First-principles data

With r2SCAN meta-GGA, we obtain for LiGe₃SbTe₅ (Cm) a heat of formation of -0.21 eV atom⁻¹.

With r2SCAN+U, we obtain for Ag2Cu2O3 (I41/amd) a volumetric mass density of 6.99 g cm⁻³ and an energy above the convex hull of competing phases of -1 meV per atom.

With HSE06 with spin-orbit coupling where it matters, at 300 K, we obtain for InGeSe₃ (P3̄1m) a m*_DOS,h (HSE06) of 3.04 m0.

Calculations on Sc₃Se₃S (I4₁32) with r2SCAN+rVV10 yield a net magnetization of 0.00 μ_B/atom.

Calculations on Ti3Zn (Pm-3m) with r2SCAN meta-GGA yield a heat of formation of -0.11 eV atom⁻¹.

With r2SCAN with the gap of VASP's r2SCAN, with independent particles, we obtain for perovskite CaCrO₃ (gap: own, wavelength: 248, period: 100, width: 30, height: 150) an optical constant n of the film at a wavelength of 248 nm of 1.95 and an imaginary refractive index k of the film at 248 nm of 1.47.

Calculations on CuBe₂AlTe₄ (I4̄2m) with Boltzmann equation in r2SCAN+rVV10 yield a proportion of κL due to wave-like phonon tunnelling at 300 K (Boltzmann equation, r2SCAN) of 0.33 %, a κL anisotropy (max/min) at 300 K from the r²SCAN phonon BTE of 1.12, a lattice thermal conductivity along the least conductive direction at 300 K (BTE, r2SCAN) of 17.51 W/m-K, an average frequency-normalised phonon linewidth at 300 K (Boltzmann transport, r2SCAN) of 0.73 % and a direction-averaged lattice contribution to the thermal conductivity at 300 K from Boltzmann transport theory at the r2SCAN level of 18.89 W/m-K.

Calculations on Hf₃PbO (Cmcm) with r2SCAN meta-GGA yield a heat of formation of -1.04 eV atom⁻¹.

Calculations on Zr₃Al₃N (Fd3̄m) with r2SCAN meta-GGA yield a phonon mean free path at 50% cumulative lattice thermal conductivity at 300 K (BTE, r2SCAN) of 69.4 nm and a four-phonon scattering rate of heat-carrying phonons normalized to their total rate at 300 K (Boltzmann equation, r2SCAN functional) of 3.0 %.

With r2SCAN+U, we obtain for AgVTeO₆ (P3̄1c) a bulk elastic modulus of 86 GPa.

With DFT (PBEsol), we obtain for MnNi₂ (I4₁/amd) an average phonon-limited current spin polarization of 68 %, a largest phonon-limited transport spin polarisation along any direction of 87 %, a magnitude of the mean phonon-limited current spin polarization of 68 % and a phonon-limited electrical resistivity at 300 K in the lowest-resistivity direction of 7.68 μΩ-cm.

Calculations on CsSb₂S₄ (P1̄) with HSE06+D3 yield a cell volume per atom of 26.4 A^3/atom.

Calculations on a (301)-oriented La₄Ge₂Bi surface (I4̄2d) with r2SCAN meta-GGA yield a surface energy γ of 0.87 J/m^2.

With HSE06+D3, we obtain for Bi₃InTe₆ (R3m) a calculated min. direct gap of 0.76 eV, a volumetric mass density of 7.92 g cm⁻³ and an energy above the convex hull of competing phases of 7 meV per atom.

With r2SCAN+rVV10, we obtain for Bi₄P₃S (Pm) a volumetric mass density of 7.89 g cm⁻³, an energy above the convex hull of competing phases of 116 meV per atom, a cohesive energy of 2.96 eV atom⁻¹ and a density of states at the Fermi level of 0.34 per eV per atom.

Calculations on TiGeO4 (I41md) (temperature: 300) with r2SCAN meta-GGA yield a κL along the highest-κ direction at 300 K (r2SCAN, BTE) of 7.81 W/m-K, an isotopically pure average lattice thermal conductivity at 300 K (r2SCAN, BTE) of 7.60 W/m-K, a four-phonon scattering rate of heat-carrying phonons normalized to their total rate at 300 K (Boltzmann equation, r2SCAN functional) of 12.1 %, a phonon mean free path at 50% cumulative lattice thermal conductivity at 300 K (BTE, r2SCAN) of 8.5 nm, a κL along a at 300 K (BTE, r2SCAN) of 7.81 W/m-K and a κ_lat,b (300 K, BTE, r2SCAN) of 7.81 W/m-K.

With r2SCAN+rVV10, we obtain for InGa₂P₃ (Cc) a shear modulus μ of 48 GPa and a Young's modulus of elasticity of 121 GPa.

Calculations on Mn₄H₇ (P6₃/mmc) with r2SCAN+rVV10 yield a net magnetization of 0.00 μ_B/atom.

Calculations on LiZn₃GaS₅ (P1) with r2SCAN+rVV10 yield a heat of formation of -1.05 eV atom⁻¹.

With r2SCAN meta-GGA, we obtain for NbMoTe4 (P-6m2) a minimum principal-axis plasma energy ħω_p,min of 0.81 eV, an intermediate principal plasma energy normalized to the largest of 1, a solar absorptance αs (flat surface) of 59 %, a visible light transmittance of a film 10 nm thick of 27 %, a −ε1/ε2 at 633 nm of 0.00 and a reflectance R at λ = 633 nm of 41 %.

With G0W0 from r2SCAN, we obtain for Li₄Ba₃Bi₄ (Immm) a Fermi-level band narrowing in r2SCAN-based single-shot GW of -12 %, an occupied quasiparticle bandwidth from one-shot GW on r2SCAN of 3.52 eV and a quasiparticle renormalization factor Z at EF from G₀W₀ on top of r²SCAN of 0.683.

With HSE06 hybrid DFT, we obtain for KPd2O3 (R-3m) a net magnetization of 0.00 μ_B/atom.

Calculations on CaAl2O4 (P21/m) with the Bethe-Salpeter equation (on r2SCAN's bands) yield a lowest singlet exciton binding energy from the Bethe–Salpeter equation of 0.961 eV, a singlet–triplet exchange splitting of the lowest exciton of 54.2 meV, a f_osc (first bright exciton, optimal polarization) of 1.8 per nm³, a total oscillator strength density of the lowest-lying bright exciton of 0.61 per nm³, an E(first non-dark singlet) − E(S1) of 106 meV and an energy separation from S1 to the first bright excitonic state of 106 meV.

Calculations on SmB3O6 (C2/c) with HSE06 hybrid DFT (remark: 4f levels left out) yield a calculated min. direct gap of 7.48 eV.

With Meep, on r2SCAN, we obtain for Ti3Co4Cu (R-3m) a polarization extinction ratio (PER) of the wire grid at 365 nm of 40.7 dB and a WGP transmission T (λ = 365 nm) of 65 %.

With r2SCAN meta-GGA, we obtain for perovskite ScRhO₃ a net magnetization of 0.00 μ_B/atom.

With r2SCAN meta-GGA, we obtain for CuAlSeS (I212121) a cell volume per atom of 19.9 A^3/atom.

Calculations on Ti₈C₃N₄ (P4₃32) with r2SCAN+rVV10 yield a cell volume per atom of 10.3 A^3/atom.

With r2SCAN+rVV10, we obtain for ZrGeO4 (I41/a) a volumetric mass density of 6.04 g cm⁻³, an energy above the convex hull of competing phases of -12 meV per atom and a cohesive energy of 6.42 eV atom⁻¹.

Calculations on MgCd₂ZnTe₄ (I4̄) with r2SCAN+rVV10, quasi-harmonic to first order yield a thermal expansion coefficient along the c axis at 300 K calculated with r2SCAN of 6.2 ppm/K.

Calculations on Ca₂ScNbO₆ (P2₁/c) with HSE06 hybrid DFT yield a calculated band gap Eg of 4.97 eV.

Calculations on La₂SnAs (Cmcm) with r2SCAN+rVV10 yield a net magnetization of 0.00 μ_B/atom.